[r²SCAN with HSE06 band edges] 4H-SiC (P63mc), La on Si's site, on the 2a site with 4 C neighbours at a mean 1.88 Å (remark: such peaks were too low in GaN; this method missed its lab check on levels): emission peak energy for radiative electron capture in charge state 0 = 1.42 eV
[r²SCAN with HSE06 band edges] YAG (Y₃Al₅O₁₂), W incorporated on the Y sublattice (remark: such peaks were too low in GaN): emission peak energy for radiative electron capture in charge state +2 = 2.10 eV
[r²SCAN+rVV10 with HSE06 band edges] zinc-blende InP (F-43m), interstitial N (remark: a lower state may be missing; such peaks were too low in GaN): emission peak energy for radiative electron capture in charge state +1 = 0.53 eV
[r²SCAN with HSE06 band edges] alpha-Al2O3 (R-3c), Pt on Al's site (remark: such peaks were too low in GaN): peak photon energy emitted if hole capture by the 0 charge state is radiative = 2.71 eV
[r²SCAN with HSE06 band edges] cubic Sc₂O₃, interstitial P (remark: a lower state may be missing; the guest may have taken a host atom's site; such peaks were too low in GaN): peak photon energy emitted if hole capture by the -3 charge state is radiative = 3.02 eV
[r²SCAN with HSE06 band edges] cubic diamond (C), substitutional O atom (remark: a lower state may be missing; such peaks were too low in GaN): emission peak energy for radiative electron capture in charge state +1 = 2.02 eV
[r²SCAN with HSE06 band edges] t-ZrO₂, Cu incorporated on the Zr sublattice (remark: such peaks were too low in GaN; this method missed its lab check on levels): emission peak energy for radiative electron capture in charge state -1 = 2.82 eV
[r²SCAN with HSE06 band edges + a polaron self-interaction correction] ordered PbZr₀.₅Ti₀.₅O₃ (R3m, #160), Hf incorporated on the Pb sublattice, lattice site of multiplicity 3 and Wyckoff letter a, bonded to 9 O, bond lengths averaging 2.77 Å (remark: a lower state may be missing; such peaks were too low in GaN): peak photon energy emitted if hole capture by the +1 charge state is radiative = 2.34 eV
[r²SCAN with HSE06 band edges] B₄C (Cm, #8), interstitial Ta (remark: a lower state may be missing; a charge may not be stable; such peaks were too low in GaN): peak photon energy emitted if hole capture by the 0 charge state is radiative = 2.16 eV
[r²SCAN with HSE06 band edges] ScAl7N8 (Cm), As on Sc's site, an ordered alloy (remark: such peaks were too low in GaN): peak photon energy emitted if hole capture by the 0 charge state is radiative = 2.02 eV
[r²SCAN with HSE06 band edges] sinoite (Si₂ON₂), B incorporated on the O sublattice (remark: such peaks were too low in GaN): peak photon energy emitted if hole capture by the -1 charge state is radiative = 2.71 eV
[r²SCAN with HSE06 band edges] diamond cubic Si (Fd-3m, #227), interstitial Al (remark: a charge may not be stable; a lower state may be missing; such peaks were too low in GaN): emission peak energy for radiative electron capture in charge state +2 = 0.88 eV
[r²SCAN with HSE06 band edges] rhombohedral YOF (R-3m, #166), Ta incorporated on the Y sublattice (remark: such peaks were too low in GaN): peak photon energy emitted if hole capture by the +1 charge state is radiative = 3.18 eV
[r²SCAN with HSE06 band edges + a polaron self-interaction correction] alpha-Si₃N₄, Ca incorporated on the Si sublattice, Wyckoff position 6c, coordinated by 4 N at an average distance of 1.74 Å (remark: such peaks were too low in GaN): emission peak energy for radiative electron capture in charge state -1 = 2.14 eV
[r²SCAN with HSE06 band edges] rutile SnO₂, Li incorporated on the Sn sublattice (remark: such peaks were too low in GaN): peak photon energy emitted if hole capture by the -2 charge state is radiative = 1.21 eV
[r²SCAN+rVV10 with HSE06 band edges] 2H-MoS₂, Sc incorporated on the Mo sublattice (remark: such peaks were too low in GaN; this method missed its lab check on levels): emission peak energy for radiative electron capture in charge state 0 = 1.28 eV
[r²SCAN with HSE06 band edges + a polaron self-interaction correction] rutile GeO₂ (P4₂/mnm, #136), In incorporated on the Ge sublattice (remark: such peaks were too low in GaN; this method missed its lab check on levels): emission peak energy for radiative electron capture in charge state 0 = 2.04 eV
[r²SCAN with HSE06 band edges + a polaron self-interaction correction] bixbyite In2O3 (Ia-3), La on In's site, on the 24d site with 6 O neighbours at a mean 2.19 Å (remark: a charge may not be stable; such peaks were too low in GaN): emission peak energy for radiative electron capture in charge state +1 = 1.36 eV
[r²SCAN with HSE06 band edges] ZnInGaO₄ (R3m, #160), Cr incorporated on the Ga sublattice (remark: such peaks were too low in GaN; this method missed its lab check on levels): peak photon energy emitted if hole capture by the 0 charge state is radiative = 1.00 eV
[r²SCAN with HSE06 band edges] zinc-blende AlAs (F-43m), Sb on Al's site (remark: such peaks were too low in GaN): emission peak energy for radiative electron capture in charge state +2 = 0.95 eV
[r²SCAN with HSE06 band edges + a polaron self-interaction correction] HfZrO4 (P-1), interstitial Li, an ordered alloy (remark: a lower state may be missing; such peaks were too low in GaN): peak photon energy emitted if hole capture by the 0 charge state is radiative = 4.22 eV
[r²SCAN with HSE06 band edges] HfO2 (Pca21), Ag on Hf's site (remark: such peaks were too low in GaN): emission peak energy for radiative electron capture in charge state -2 = 2.11 eV
[r²SCAN with HSE06 band edges] cubic BP, interstitial Ru (remark: a lower state may be missing; such peaks were too low in GaN): emission peak energy for radiative electron capture in charge state +1 = 0.94 eV
[r²SCAN with HSE06 band edges] zircon-type HfSiO₄, interstitial Cl (remark: a lower state may be missing; a charge may not be stable; such peaks were too low in GaN): emission peak energy for radiative electron capture in charge state 0 = 2.75 eV